Within DFT-LDA, Y2Pt4InGa in P-3m1 is found to have a near-Fermi-level density of states (DOS, window half-width ≈ 0.4 eV) of 0.471 states/eV per atom.
Tl substituting for Al in AuAl in Pnma (12.5% Tl) was studied in r²SCAN+SOC, where its near-Fermi-level density of states (DOS, window half-width ≈ 0.4 eV) equals 0.227 states/eV per atom.